When the (100) surface of Pd4AuIn (C2/m) (8.4 Å film) is calculated with r2SCAN, the mean distance to the nearest neighbour is 2.744 Å, the distance between the film's outermost nuclei is 6.882 Å and the shortest distance between two atoms is 2.727 Å. We ran r2SCAN on a Ta$_2$V$_2$C$_3$(001) slab (C2/m, no. 12) (t$_{film}$ = 10.0 Å) and found that its mean distance to the nearest neighbour is 2.019 Å, its distance between the film's outermost nuclei is 8.240 Å and its shortest distance between two atoms is 1.900 Å.